Computed values

When the point defect Ru_Al in α-Al2O3 (q = -2, S = 1/2, approximately C1 symmetry) is calculated with r²SCAN on HSE06 geometries (remark: this charge is never the stable one), the spin population summed over all Al atoms is 0.01 electrons, the spin population summed over all O atoms is 0.19 electrons and the spin population summed over all Ru atoms is 0.80 electrons.
We ran r²SCAN+rVV10 on the polar Pca2₁ phase of HfO2 with 6.25 cat.% Sr and 12.5 cat.% Ta (cell relaxed to zero stress, single Hf26Ta4Sr2O64 SQS, all units switched together through Pbcm, oxygen penetrating the cation planes) (remark: not checked against measurements) and found that its ferroelectric switching barrier is 149.8 meV per formula unit, its energy difference between the reversed and initial states at fixed dopant positions is -0.3 meV per formula unit and its ½ΔP on switching, c-axis component is 72.7 μC cm⁻².
We ran dielectric-dependent r²SCAN hybrid on r²SCAN geometries on Na interstitial at the Zn-core 30° Shockley partial dislocation in ZnTe in F-43m (Burgers vector 1/6⟨112⟩, line along ⟨110⟩, glide plane (111), core structure: glide set, unreconstructed, one defect per 17.3 Å of line) (remark: the same calculation in r2SCAN missed its lab check in Si; the core shifts or is rebuilt, so it depends on the defects' spacing; includes the potential of a charged line, which depends on the cell) and found that its binding energy to the dislocation (positive = attractive) for a mid-gap Fermi level, charge state -1 at the core and +1 in the bulk is 0.31 eV.
We ran r²SCAN molecular dynamics on a primary knock-on tungsten atom in WSe2 (2H polytype, 6-fold Se-coordinated, 150-atom supercell at 0 K, r2SCAN+rVV10 lattice constants, recoil along [0.69 0.31 -1 -0.51], 31° from the nearest bond direction, impact parameter 1.3 Å to the Se atom 2.2 Å ahead, single trajectory at a 27.1 eV recoil) and found that its kinetic energy of the primary knock-on atom at 9.44 fs is 23.96 eV, its kinetic energy of the primary knock-on atom at 14.01 fs is 20.32 eV, its kinetic energy of the primary knock-on atom at 19.03 fs is 15.63 eV, its kinetic energy of the primary knock-on atom at 28.01 fs is 9.75 eV, its kinetic energy of the primary knock-on atom at 43.05 fs is 6.76 eV and its kinetic energy of the primary knock-on atom at 62.54 fs is 5.62 eV.
We ran rev-vdW-DF2//r²SCAN+rVV10 on the ligand transfer O* + PF5 → O-PF4* + F*, which hands F to a top Si atom (originally bonded to 4 O) on amorphous SiO2 presenting 1.4 free OH per nm² (in-plane supercell area: 1.45 nm2) (remark: not checked against measurements; one patch of a glass that a learned potential made; other bonds change too; the site is in a strained three-membered ring; the surface is metastable, as it has a lower form) and found that its Eb,rev is 1.84 eV.
We ran r²SCAN with half a core hole on an O atom (neighbours Ga at 1.85 Å (which has 4 O), Ga at 1.86 Å (5 O), Zn at 2.01 Å (5 O)) in a-GaZnO (Ga:Zn = 5:1) (defect-free, quenched sample 1, rearranged to a lower-energy structure, broadened by 1 eV, energy axis aligned to the experimental ZnO peak) (remark: not checked against measurements; a learned potential made the glass) and found that its oxygen K-edge photoabsorption cross section at peak 1 of 3 is 1.03 Mb, its O K-edge XAS peak cross-section (peak 2 of 3) is 1.26 Mb and its O K-edge XAS peak height (absolute cross section, 3rd of 3 peaks) is 0.58 Mb.
When NH2NH on O-precovered Ru(10-15) (8.9 O/nm²) (periodic surface cell of 1.35 square nanometres) is calculated with RPBE//rev-vdW-DF2 (remark: the same calculation in rev-vdW-DF2 missed its lab check on clean surfaces; the layer rearranges into a higher form than its reference, and a lower one may exist; the search may have missed a lower arrangement of the layer), the E_form using NH3 gas and H2 gas as references is 1.54 eV and the shift in adsorption energy vs. the clean surface (positive if weaker) is 0.60 eV.
When F on As's site in luzonite Ga3AlAs4 in P-43m (an ordered alloy, with the pure elements as reservoirs) is calculated with DFT-HSE06 (remark: not checked against measurements), the formation energy ΔEf with the Fermi level at the center of the bandgap is -1.11 eV, the favored charge state for the Fermi level at the gap center is 0.00 e, the formation energy at the VBM for charge state +2 is -2.57 eV, the formation energy at the VBM for charge state 0 is -1.11 eV and the formation energy at the VBM for charge state -2 is 1.79 eV.
When a Zr atom (bonded to 4 N, and to 2 O of the surface) of intact adsorbed Zr(NMe2)4 on bare (-111) surface of monoclinic HfO2 (surface coverage 0.76 nm⁻²) is calculated with PBEsol ΔSCF on r²SCAN+rVV10 geometries (remark: not checked against measurements; less sure for a transition metal in a compound), the core-level binding-energy shift of Zr 3d5/2 with respect to Zr bonded to 4 N in Zr(NMe2)4 vapor is 0.56 eV.
We ran DFT-HSE06 on V_Si near the interface of HfO2/SiO2 on Si0.75Ge0.25(001) strained to Si (Si0.75Ge0.25 side of interface 4, 1.6 Å in, lower Si0.75Ge0.25 (001) face against SiO2, 4 Si first neighbours) (remark: one site in one model; the defect moves or rebonds away from this site; includes a wider rearrangement of the stack; not converged with the cell's size; this method missed its lab check) and found that its effective U for charge state +1 is -0.18 eV and its effective U for charge state 0 is 0.85 eV.
When an O atom (bonded to 2 In and 1 Zn; 3.42 Å from the defect) at interstitial H (charge -1; as a hydroxyl; nearest metals Zn at 2.2 Å, In at 2.3 Å, In at 2.4 Å, In at 2.6 Å and Zn at 2.7 Å) in a-InZnO (In:Zn = 2:1) is calculated with DFT-r2SCAN (remark: not checked against measurements; a learned potential made the glass; it may ionize in a larger cell; metals trap two of the electrons, and in HSE06 such forms are almost never as stable as charge +1; includes a lasting rearrangement of the glass; without the cell's charged background, about 0.2 eV higher per unit of positive charge; with the core hole its sign may differ), the initial-state O 1s core-level shift (CLS) from the mean O binding energy in the defect-free film is -0.27 eV and the defect-induced initial-state shift in the O 1s binding energy of the same atom is 0.12 eV.
We ran DFT-r2SCAN on the point defect Pt_i in 4H-SiC (4H polytype, charge state 0) (remark: such values missed their lab check; the frozen core may make Si's shifts 10 to 20% too large) and found that its initial-state Si 2p core-level shift ΔEB with respect to the perfect crystal for the atom at 3.2 Å from the defect centre is 0.32 eV and its initial-state Si 2p core-level shift ΔEB with respect to the perfect crystal for the atom at 3.5 Å from the defect centre is -0.44 eV.
When acetic acid adsorbed on bare tetragonal W2N(001), of the β-Mo2N type (coverage 0.68 per nm², reacted: split into C2H3O (on W) and OH (on W), 1 C-O bond opened) is calculated with vdW-DF2 (remark: the same calculation in r2SCAN+rVV10 missed its lab check; the surface is metastable, as it has a lower form; other products may be lower), the energy of reactive adsorption from the gas phase, negative for exothermic adsorption is -3.02 eV.
When Si2Cl6* → SiCl2SiCl3* + Cl* on Si-terminated tetragonal MoSi2(112) with 16.9 preadsorbed Si atoms/nm² (periodic surface cell of 1.24 square nanometres) is calculated with RPBE//rev-vdW-DF2 (remark: the layer has a lower arrangement that the search missed; the surface itself rearranges; counts from the reactant's rearranged layer; DFT didn't follow the whole path), the Ea,app (from the gas-phase reactant) is 1.25 eV.
When an In atom (with a share of the trapped electrons; neighbours O at 2.17, 2.25, 2.26 and 2.42 Å; nearest metal Zn at 2.65 Å; 3.68 Å from the defect) at an O vacancy holding one H (charge -1; as H on metal; the missing O was bonded to 3 In and 1 Zn; nearest metals In at 2.0 Å, In at 2.1 Å, Zn at 2.4 Å, Zn at 3.2 Å and Zn at 3.2 Å) in non-crystalline In–Ga–Zn oxide with [In]:[Ga]:[Zn] = 2:1:3 is calculated with r²SCAN ΔSCF (remark: not checked against measurements; a learned potential made the glass; it may ionize in a larger cell; metals trap two of the electrons, and in HSE06 such forms are almost never as stable as charge +1; includes a lasting rearrangement of the glass; without the cell's charged background, about 0.2 eV higher per unit of positive charge), the ΔBE(In 3d) relative to the In mean in the defect-free film is -0.59 eV.
When 2H-MoTe2 (P63/mmc) with N on 6.25% of the Te sites (1.6×10²¹ cm⁻³) (bulk layered crystal, periodic array of neutral dopants, at the undoped r2SCAN+rVV10 lattice, no spin-orbit coupling) is calculated with r²SCAN on r²SCAN+rVV10 geometries (remark: not checked against measurements), the calculated mean energy of the lowest impurity band in the gap above the valence band edge is 0.58 eV, the calculated lower band edge of the lowest impurity band inside the band gap above the valence-band top is 0.26 eV, the calculated lowest gap impurity band, upper edge above the VBM is 1.17 eV, the filling fraction of the lowest-lying in-gap impurity band is 50 %, the nitrogen share of the lowest impurity-derived band in the band gap is 3 % and the weight on N neighbor sites of the lowest-lying impurity band in the gap is 64 %.
When the etch step *TiF3 + HF(g) → *TiF3-F + H (on 1 OH) (HF splitting its H-F bond; once the site has reacted with 3 HF) on bare anatase TiO2(001) (1.28 nm² cell) is calculated with RPBE//r²SCAN+rVV10 (remark: not checked against measurements; the surface is metastable, as it has a lower form), the E_ads of the reactant prior to reaction (more negative = stronger binding) is -0.16 eV and the reaction energy relative to the separated reactants is -0.15 eV.
We ran ωB97M-V//r²SCAN+rVV10 on SiMe3Cl adsorbed on fluorinated bixbyite In2O3(111), with 10.1 F per nm² (coverage 0.56 per nm², reacted: split into SiC3H9 (on F) and Cl (on In), 1 Si-Cl bond opened) (remark: not checked against measurements; one of several forms of this termination; other products may be lower) and found that its energy of reactive adsorption from the gas phase, negative for exothermic adsorption is -1.93 eV.
We ran LAK on r²SCAN geometries on an O atom (neighbours Zn at 1.99 Å (which has 4 O), Zn at 2.07 Å (3 O), In at 2.11 Å (5 O), In at 2.22 Å (6 O); 3.22 Å from the defect) at an O vacancy (charge 0; the missing O was bonded to 4 Zn; nearest metals Zn at 1.6 Å, Zn at 1.7 Å, Zn at 1.8 Å, Zn at 1.8 Å and Ga at 3.5 Å) in non-crystalline In–Ga–Zn oxide with [In]:[Ga]:[Zn] = 1:1:4 (remark: such values missed their lab check; a learned potential made the glass; the sign means little, as η is near 1) and found that its NQCC C_Q for ¹⁷O is -1.50 MHz and its electric field gradient asymmetry parameter is 0.94.
When the second transition state in the aqueous cleavage of the Si-O bond of Si-OH at a corner of the cube Si8O12, whose other corners bear H (a cluster model of SiO2) by HF (3 further explicit waters, etchant at 1 mol/L, associative path; at this point: 2 H transfers) is calculated with B3LYP-D4/C-PCM, the Si–O distance to the leaving group is 1.671 Å and the unsigned wavenumber of the imaginary mode is 276 cm⁻¹.
We ran LAK on r²SCAN geometries on an O atom (bonded to 1 In, 2 Ga and 1 Zn; 3.07 Å from the defect) at an O vacancy holding two H (charge +2; as one H on metal and a hydroxyl; the missing O was bonded to 1 In and 2 Ga; nearest metals Ga at 1.9 Å, In at 1.9 Å, Ga at 3.1 Å, Ga at 3.2 Å and Ga at 3.6 Å) in non-crystalline In–Ga–Zn oxide with [In]:[Ga]:[Zn] = 2:3:1 (remark: such values missed their lab check; a learned potential made the glass; includes a lasting rearrangement of the glass) and found that its NQCC C_Q for ¹⁷O is 3.49 MHz.
We ran HSE06-D3(BJ)//r²SCAN+rVV10 on the etch step (*Ge)SiCl3 + *Ge-Cl → *Ge + *Ge + SiCl4(g) (SiCl4 leaving, with a neighbour's Cl; once the site has reacted with 2 Cl2) on Si0.5Ge0.5(100)-(2×1), with one Cl on each dimer atom (at the Si that starts bonded to Cl at 2.07, Cl at 2.07, Cl at 2.08, Cl at 2.68 and Ge at 2.55 Å, whose 2.55 Å bond breaks, 1.22 nm² cell) (remark: r2SCAN+rVV10 missed its lab check on barriers; includes the strain of a crowded layer; may include the relief of strain in an etched pit; one random arrangement of the alloy) and found that its reverse activation barrier with respect to the adsorbed final state is 2.01 eV.
We ran DFT-r2SCAN on one added water molecule (whole or as two hydroxyls) in amorphous Ga-Zn oxide (Ga:Zn = 1:1) (mean over sites beside voids, Fermi level at the conduction band minimum, against water vapour) (remark: a learned potential made the glass; not checked against measurements, and a related check on crystals missed; without dispersion) and found that its E_form, q = 0, as two hydroxyl groups is -1.00 eV and its energy of formation, q = 0, as an intact molecule is -0.66 eV.
We ran DFT-r2SCAN on a Ga atom (neighbours O at 1.82, 1.85 and 1.87 Å; H at 1.65 Å; nearest metal Ga at 3.00 Å; 1.65 Å from the defect) at an O vacancy holding two H (charge +2; as one H on metal and a hydroxyl; the missing O was bonded to 1 Ga and 2 Zn; nearest metals Ga at 1.9 Å, Zn at 2.0 Å, Zn at 2.5 Å, Ga at 3.3 Å and Zn at 3.4 Å) in non-crystalline In–Ga–Zn oxide with [In]:[Ga]:[Zn] = 1:1:2 (remark: such values missed their lab check; a learned potential made the glass) and found that its quadrupole interaction constant C_Q of the ⁷¹Ga nucleus is -9.2 MHz and its electric field gradient asymmetry parameter is 0.42.